Simulation summary

crystal & space group & system & theory & density of electronic states g(E) within roughly 0.4 eV on either side of the Fermi level [states/eV per atom] \\
\hline
Ag$_5$Se & P$\bar{6}$2m, hexagonal & neutral missing Ag atom (next to 10 Ag and 2 Se), periodic cell with 36 atoms & DFT-PBEsol & 0.196 \\
Mg4Bi3 & I-43d & neutral Bi-on-Mg antisite, 28-atom cell & optB86b-vdW & 0.466 \\